r²SCAN run on YRh3Al2 [P6/mmm] finished: bulk modulus B0 = 157 GPa
r²SCAN run on HfMoGe [Pnma] finished: bulk modulus B0 = 188 GPa
r²SCAN run on ZrAuGaAl [Pmmm] finished: bulk modulus B0 = 127 GPa
r²SCAN run on Mg₂Ir₅GeB₂ [P4/mbm] finished: bulk modulus B0 = 245 GPa